DFT results

Hf5RuZn4 in P4/mmm | DFT-r2SCAN | 5d-projected electron count per Hf site in the occupied bands: 3.4 | barycentre of the filled part of the Hf 5d band referenced to the Fermi energy: -2.29 eV | 4d-projected electron count per Ru site in the occupied bands: 7.3 | barycentre of the filled part of the Ru 4d band referenced to the Fermi energy: -3.10 eV | 3d-projected electron count per Zn site in the occupied bands: 9.9 | barycentre of the filled part of the Zn 3d band referenced to the Fermi energy: -7.54 eV
InGa14Bi in Amm2 | DFT-r2SCAN | 4p-projected electron count per Ga site in the occupied bands: 1.8 | barycentre of the filled part of the Ga 4p band referenced to the Fermi energy: -4.04 eV | 6s-projected electron count per Bi site in the occupied bands: 1.7 | barycentre of the filled part of the Bi 6s band referenced to the Fermi energy: -10.66 eV | 6p-projected electron count per Bi site in the occupied bands: 2.9 | barycentre of the filled part of the Bi 6p band referenced to the Fermi energy: -2.96 eV
TlBa2YF8 in I-4m2 | DFT-r2SCAN | 4d-projected electron count per Y site in the occupied bands: 0.9 | occupied Y 4d band centre relative to the VBM: -3.61 eV | 2p-projected electron count per F site in the occupied bands: 5.7 | occupied F 2p band centre relative to the VBM: -2.83 eV
Sc3Se2 in Pnma | DFT-r2SCAN | 3d-projected electron count per Sc site in the occupied bands: 2.1 | barycentre of the filled part of the Sc 3d band referenced to the Fermi energy: -1.97 eV | 4p-projected electron count per Se site in the occupied bands: 4.6 | barycentre of the filled part of the Se 4p band referenced to the Fermi energy: -5.12 eV
Sr2LaSbO6 in P2_1/c | DFT-r2SCAN | 5d-projected electron count per La site in the occupied bands: 1.3 | occupied La 5d band centre relative to the VBM: -2.14 eV | 4f-projected electron count per La site in the occupied bands: 0.3 | occupied La 4f band centre relative to the VBM: -1.14 eV | 5s-projected electron count per Sb site in the occupied bands: 0.7 | occupied Sb 5s band centre relative to the VBM: -6.87 eV
LaNb2Os2 in I4/mmm | DFT-r2SCAN | 5d-projected electron count per La site in the occupied bands: 2.1 | barycentre of the filled part of the La 5d band referenced to the Fermi energy: -2.25 eV | 4f-projected electron count per La site in the occupied bands: 0.2 | barycentre of the filled part of the La 4f band referenced to the Fermi energy: -1.92 eV | 4d-projected electron count per Nb site in the occupied bands: 4.2 | barycentre of the filled part of the Nb 4d band referenced to the Fermi energy: -2.42 eV
AgCuIrO4 in Imma | r2SCAN+U | 2p-projected electron count per O site in the occupied bands: 4.9 | barycentre of the filled part of the O 2p band referenced to the Fermi energy: -4.41 eV
Fr2Sn3Te5 in C2/m | r2SCAN+rVV10 | 5s-projected electron count per Sn site in the occupied bands: 1.7 | occupied Sn 5s band centre relative to the VBM: -6.32 eV | 5p-projected electron count per Sn site in the occupied bands: 2.0 | 5s-projected electron count per Te site in the occupied bands: 1.8 | occupied Te 5s band centre relative to the VBM: -10.78 eV | 5p-projected electron count per Te site in the occupied bands: 4.5
Sn2Te5 in C2/m | r2SCAN+rVV10 | 5s-projected electron count per Sn site in the occupied bands: 1.8 | occupied Sn 5s band centre relative to the VBM: -6.55 eV | 5p-projected electron count per Sn site in the occupied bands: 2.1 | 5s-projected electron count per Te site in the occupied bands: 1.9 | occupied Te 5s band centre relative to the VBM: -11.38 eV | 5p-projected electron count per Te site in the occupied bands: 4.1
C12H13CuN3O8 in P-1 | r2SCAN+rVV10 | 2p-projected electron count per C site in the occupied bands: 2.6 | occupied C 2p band centre relative to the VBM: -4.73 eV | 2p-projected electron count per O site in the occupied bands: 4.7 | occupied O 2p band centre relative to the VBM: -3.73 eV
MnCr2Se4 in Fd-3m | DFT-r2SCAN | 3d-projected electron count per Mn site in the occupied bands: 5.3 | occupied Mn 3d band centre relative to the VBM: -3.52 eV | 3d-projected electron count per Cr site in the occupied bands: 4.7 | occupied Cr 3d band centre relative to the VBM: -2.49 eV | 4p-projected electron count per Se site in the occupied bands: 4.8 | occupied Se 4p band centre relative to the VBM: -3.22 eV
Dy2O3 in Ia-3 | DFT-r2SCAN | 5d-projected electron count per Dy site in the occupied bands: 1.2 | occupied Dy 5d band centre relative to the VBM: -1.96 eV | 2p-projected electron count per O site in the occupied bands: 4.9 | occupied O 2p band centre relative to the VBM: -1.37 eV
Pr4Si2O7Se3 in I4_1/amd | DFT-r2SCAN | 4p-projected electron count per Se site in the occupied bands: 4.7 | occupied Se 4p band centre relative to the VBM: -1.55 eV
Cs2RbTlO3 in C2/m | r2SCAN+rVV10 | 5p-projected electron count per Cs site in the occupied bands: 5.9 | occupied Cs 5p band centre relative to the VBM: -7.64 eV | 4p-projected electron count per Rb site in the occupied bands: 5.9 | occupied Rb 4p band centre relative to the VBM: -10.15 eV | 6s-projected electron count per Tl site in the occupied bands: 1.0 | occupied Tl 6s band centre relative to the VBM: -4.58 eV
Zr3Ti2Ga3 in P6_3/mcm | DFT-r2SCAN | 4d-projected electron count per Zr site in the occupied bands: 3.0 | barycentre of the filled part of the Zr 4d band referenced to the Fermi energy: -1.32 eV | 3d-projected electron count per Ti site in the occupied bands: 2.8 | barycentre of the filled part of the Ti 3d band referenced to the Fermi energy: -1.13 eV | 4s-projected electron count per Ga site in the occupied bands: 1.2 | barycentre of the filled part of the Ga 4s band referenced to the Fermi energy: -6.30 eV
Y2RuZn16 in R3m | DFT-r2SCAN | 4d-projected electron count per Y site in the occupied bands: 2.9 | barycentre of the filled part of the Y 4d band referenced to the Fermi energy: -2.13 eV | 4d-projected electron count per Ru site in the occupied bands: 8.0 | barycentre of the filled part of the Ru 4d band referenced to the Fermi energy: -1.78 eV | 3d-projected electron count per Zn site in the occupied bands: 10 | barycentre of the filled part of the Zn 3d band referenced to the Fermi energy: -7.69 eV
Cu2AlBSe4 in I-4 | DFT-r2SCAN | 3d-projected electron count per Cu site in the occupied bands: 9.8 | occupied Cu 3d band centre relative to the VBM: -1.85 eV | 3p-projected electron count per Al site in the occupied bands: 1.7 | 2p-projected electron count per B site in the occupied bands: 2.3 | 4p-projected electron count per Se site in the occupied bands: 4.5 | occupied Se 4p band centre relative to the VBM: -4.08 eV
Pd12Au3Sb in P4/mmm | DFT-r2SCAN | 5p-projected electron count per Sb site in the occupied bands: 3.0 | barycentre of the filled part of the Sb 5p band referenced to the Fermi energy: -4.92 eV
CaTiN2 in R-3m | DFT-r2SCAN | 3d-projected electron count per Ti site in the occupied bands: 2.2 | occupied Ti 3d band centre relative to the VBM: -3.12 eV | 2p-projected electron count per N site in the occupied bands: 4.4 | occupied N 2p band centre relative to the VBM: -2.70 eV
Ca2CoRhN2 in Pmmm | DFT-r2SCAN | 3d-projected electron count per Co site in the occupied bands: 7.6 | barycentre of the filled part of the Co 3d band referenced to the Fermi energy: -2.44 eV | 4d-projected electron count per Rh site in the occupied bands: 8.0 | barycentre of the filled part of the Rh 4d band referenced to the Fermi energy: -2.60 eV | 2p-projected electron count per N site in the occupied bands: 4.4 | barycentre of the filled part of the N 2p band referenced to the Fermi energy: -4.34 eV
Ca2Au5Zn5 in Pmmm | DFT-r2SCAN | 5d-projected electron count per Au site in the occupied bands: 9.8 | barycentre of the filled part of the Au 5d band referenced to the Fermi energy: -4.96 eV | 3d-projected electron count per Zn site in the occupied bands: 10 | barycentre of the filled part of the Zn 3d band referenced to the Fermi energy: -7.68 eV
Rb2KPaSe4 in P2/m | r2SCAN+rVV10 | 4p-projected electron count per Rb site in the occupied bands: 6.0 | occupied Rb 4p band centre relative to the VBM: -10.70 eV | 3p-projected electron count per K site in the occupied bands: 6.0 | occupied K 3p band centre relative to the VBM: -12.76 eV | 6d-projected electron count per Pa site in the occupied bands: 2.7 | 5f-projected electron count per Pa site in the occupied bands: 1.7
La2Rh4GaP3 in P-4m2 | DFT-r2SCAN | 5d-projected electron count per La site in the occupied bands: 2.2 | barycentre of the filled part of the La 5d band referenced to the Fermi energy: -3.01 eV | 4f-projected electron count per La site in the occupied bands: 0.2 | barycentre of the filled part of the La 4f band referenced to the Fermi energy: -2.20 eV | 4d-projected electron count per Rh site in the occupied bands: 8.3 | barycentre of the filled part of the Rh 4d band referenced to the Fermi energy: -3.12 eV
MgTi5Rh6 in Immm | DFT-r2SCAN | 3d-projected electron count per Ti site in the occupied bands: 2.8 | barycentre of the filled part of the Ti 3d band referenced to the Fermi energy: -2.92 eV | 4d-projected electron count per Rh site in the occupied bands: 8.4 | barycentre of the filled part of the Rh 4d band referenced to the Fermi energy: -3.52 eV